Simulation summary

isolated neutral N–Pt atom pair, for the lowest-energy unrestricted determinant found
functional: scalar-relativistic r2SCAN
expectation value of the total spin-squared operator S² at r = 1.1 Å: 0.75
expectation value of the total spin-squared operator S² at r = 1.2 Å: 0.75
expectation value of the total spin-squared operator S² at r = 1.3 Å: 0.76
expectation value of the total spin-squared operator S² at r = 1.4 Å: 0.76
expectation value of the total spin-squared operator S² at r = 1.5 Å: 0.76

isolated neutral Br–Cd atom pair, for the lowest-energy unrestricted determinant found
functional: scalar-relativistic r2SCAN
expectation value of the total spin-squared operator S² at r = 0.7 Å: 0.75
expectation value of the total spin-squared operator S² at r = 0.8 Å: 0.75
expectation value of the total spin-squared operator S² at r = 0.9 Å: 0.75
expectation value of the total spin-squared operator S² at r = 1 Å: 0.75
expectation value of the total spin-squared operator S² at r = 1.1 Å: 0.75
expectation value of the total spin-squared operator S² at r = 1.2 Å: 0.75